| Formula | Space group | System | Theory | Remark | Result |
|---|---|---|---|---|---|
| SiO₂(101) (α-cristobalite, single SiOH: 4.9 nm⁻²) | - | C atom (bonded to 3 H and C; one of 9 alike) of intact adsorbed Ga(tBu)3, coverage 0.61 per nm² | HSE06 ΔSCF on r²SCAN+rVV10 geometries | not checked against measurements | core-level C 1s binding-energy shift (relative to C bonded to 3 H and C in gaseous Ga(tBu)3, a mean over 9 such atoms) -0.67 eV |
| ordered Hf₀.₅Zr₀.₅O₂ | Pc, monoclinic | magnesium substituting for hafnium adjacent to tungsten substituting for hafnium, polar orthorhombic phase, Hf and Zr in alternate (001) planes, charge -2, spin 1, about C1 symmetry, nucleus: Zr with 7 O at 2.07 to 2.31 Å, 3.4 Å from the atom with the most spin | DD-PBE0 on HSE06 geometries | hardly checked against measurements for such a metal; the isotropic part lacks core polarization | axial ⁹¹Zr hyperfine coupling b (A∥ = a + 2b) -0.51 MHz |